First-principles data

Within HSE06 hybrid DFT, orthorhombic SrPtO3 (No. 63) (temperature: 300) is found to have a c-axis lattice thermal conductivity at 300 K from the Boltzmann transport equation with HSE06 of 22.85 W/(m·K).